Simulation summary

With PBEsol on HSE06 geometries, we obtain for Si-site P complexed with C-site B in 3C-silicon carbide in No. 216 (3C polytype, charge +1, spin 1/2, about Cs symmetry, nucleus: C with 4 Si at 1.89 Å, 6.16 Å from the atom with the most spin, mean of 2 alike) (remark: probably depends on the cell's size) an A_iso(¹³C) of 2.26 MHz, a b(¹³C) (where A∥ = a + 2b) of 2.37 MHz and a Voronoi spin population of the atom of 0.021 electrons.

With r2SCAN on HSE06 geometries, we obtain for a C interstitial complexed with substitutional Mg in carbon in No. 227 (charge -1, spin 1/2, about Cs symmetry, nucleus: C with 4 C at 1.46 to 1.59 Å, 2.22 Å from the atom with the most spin, mean of 2 alike) (remark: in a test radical the isotropic part was over 25% off the all-electron value) an A_iso(¹³C) of 68.1 MHz and a b(¹³C) (where A∥ = a + 2b) of 5.86 MHz.